When HfW3O8 in #21 is calculated with r2SCAN, the heat of formation is -2.3 eV atom⁻¹.